GaS, 4 layers, AbbA CaaC AccA CbbC stacking order, sites lettered from the bottom, anions in capitals
functional: HSE06 on r2SCAN+rVV10 geometries
remark: not checked against measurements
layer-projected weight of the conduction band minimum (CBM) on layer 1 from the bottom: 9 %
layer-projected weight of the conduction band minimum (CBM) on layer 2 from the bottom: 41 %
layer-projected weight of the conduction band minimum (CBM) on layer 3 from the bottom: 41 %
layer-projected weight of the conduction band minimum (CBM) on layer 4 from the bottom: 9 %